Q: What does PBEsol give for a two-dimensional structure of In₅GaTe₆?
A: The ionization potential is 5.42 eV.

Q: What does LDA give for a two-dimensional structure of Sn₂SSe?
A: The conduction band minimum below the vacuum level is 3.54 eV.

Q: What does PBE give for CuPt-ordered InGaSb₂ (remark: doubtful: it includes the strain energy of another functional's geometry)?
A: The heat of formation is -0.08 eV/atom.

Task: estimate the r2SCAN result for AuCu3-type YIn3 (space group Pm-3m) (remark: doubtful).
Answer: electronic density of states near the Fermi level (within about 0.4 eV) 0.353 states/eV per atom

Q: What does HSE06@PBE give for the (110) surface of zinc-blende SiGe (space group F-43m) (5.9 Å film, hydrogen-capped)?
A: The conduction band minimum below the vacuum level is 2.87 eV.

Q: What does HSE06@PBE give for a (010)-cut slab of InI (about 12 Å thick, with Na for the outermost In)?
A: The ionization potential is 4.37 eV.

Q: What does PBE give for tetragonal LaSi₂TaO₈ (space group I-4m2)?
A: The theoretical band-gap energy is 2.97 eV.

Task: estimate the RPBE result for the (100) orthorhombic PtNiSi₂ surface (space group Pmn2₁) (7.0 Å film).
Answer: electronic density of states near the Fermi level (within about 0.2 eV) 0.434 states/eV per atom

Q: What does PBE give for the (11-20) rhombohedral BiAs surface (space group R3m) (4.2 Å film) (remark: doubtful)?
A: The theoretical band-gap energy is 0.00 eV.

Task: estimate the HSE06@PBE result for a sheet of InTe (space group R3m) (3 layers) (remark: doubtful).
Answer: ionization potential 5.09 eV

Task: estimate the r2SCAN result for the (111) surface of Cs2SeBr6 (space group Fm-3m) (6.2 Å film).
Answer: E_surf 0.09 J/m²

Q: What does SevenNet-l3i5 (machine-learned potential) give for Cu_Hg (next to 1 S and 3 Te) in rhombohedral Hg₂STe (space group R3m) (1 in 14)?
A: The substitution energy is -0.22 eV.

Task: estimate the LDA result for AlB2-type TaB2 (space group P6/mmm).
Answer: electronic density of states near the Fermi level (within about 0.4 eV) 0.312 states/eV per atom

Q: What does r2SCAN+D3(BJ) give for Fe_Mo (next to 5 S and 1 Se) in monoclinic WMo₃S₅Se₃ (space group Pm) (1 in 6)?
A: The total spin moment m_s of the cell is 2.002 μB and the maximum atom-resolved spin moment is 2.381 μB.

Task: estimate the PBEsol result for the (001) surface of LuNi4P2 (space group P42/mnm) (8.9 Å film).
Answer: E_surf 2.15 J/m²

Task: estimate the PBE+D3(BJ) result for trigonal TaMoSSe₃ (space group P3m1).
Answer: electronic density of states near the Fermi level (within about 0.4 eV) 0.358 states/eV per atom

Task: estimate the r2SCAN result for hexagonal Si₃As₃N (space group P6₃/m).
Answer: heat of formation -0.07 eV/atom

Q: What does LDA give for neutral V_Te in 2H-MoTe₂ (space group P6₃/mmc) (24-atom cell, Mo-rich)?
A: The defect formation energy is 2.76 eV.

Task: estimate the r2SCAN+D3(BJ)-ATM result for neutral Cuᵢ in hexagonal NaSb₃F₁₀ (space group P6₃) (28-atom cell).
Answer: total spin moment m_s of the cell 1 μB and maximum atom-resolved spin moment 0.061 μB

Task: estimate the MACE-MPA-0 (machine-learned potential) result for the (11-20) surface of CdZnSe2 (space group P3m1) (6.1 Å film).
Answer: E_surf 0.25 J/m²

Task: estimate the SCAN result for a two-dimensional structure of HfZrSeS₂O₃ (remark: doubtful).
Answer: ionization potential 5.60 eV

Q: What does PET-OMat-S (machine-learned potential) give for Sn_In in rhombohedral InGaAl₃As₅ (space group R3m) (1 in 4)?
A: The substitution energy is 0.44 eV.

Q: What does PBE give for the (010) orthorhombic InAlN₂ surface (space group Pmn2₁) (17.7 Å film)?
A: The electron work function is 4.97 eV.

Q: What does PET-OMAD-S (machine-learned potential) give for SrAg2Hg (space group Cmcm) (remark: without LO-TO splitting)?
A: The maximum zone-center phonon frequency (no LO-TO splitting) is 144 cm⁻¹.

Q: What does PET-OMat-S (machine-learned potential) give for the (101) ThCr2Si2-type LaNi₂As₂ surface (11.4 Å film)?
A: The E_surf is 0.84 J/m².

Q: What does PBE give for Ge_Ga (next to 8 Ga, 3 W and 1 Zr) in monoclinic ZrWGa₆ (space group C2/m) (5.56% Ge)?
A: The unit-cell edge length a is 9.592 Å, the cell length b is 3.930 Å, the cell parameter along the c axis is 7.631 Å, the average of the 12 shortest interatomic distances from the doping site is 2.855 Å and the relative change in mean atomic volume is 0.482 %.

Q: What does PBEsol give for cubic perovskite CsSrF₃?
A: The mean atomic volume is 21.4 Å³/atom.

Task: estimate the LDA result for the (11-20) rhombohedral Ag₂In surface (space group R3m) (6.1 Å film).
Answer: average nearest-neighbor distance 2.730 Å, geometric slab thickness excluding atomic radii 4.888 Å and shortest nearest-neighbor distance 2.699 Å

Q: What does RPBE give for a two-dimensional structure of TaRhS₄?
A: The ionization potential is 5.84 eV.

Task: estimate the rev-vdW-DF2 result for neutral C_Ge (next to 1 C) in hexagonal Ge₅C (space group P-62m) (36-atom cell, C-rich) (remark: doubtful: it includes the strain energy of another functional's geometry).
Answer: defect formation energy 2.80 eV

Q: What does MS2 give for orthorhombic Cu₆SbAsSe₈ (space group Amm2)?
A: The electronic density of states near the Fermi level (within about 0.4 eV) is 0.321 states/eV per atom.

Q: What does PBE give for Ga substituting for Sn in Ge3Sn (space group P3m1) (25% Ga)?
A: The electronic density of states near the Fermi level (within about 0.4 eV) is 0.155 states/eV per atom.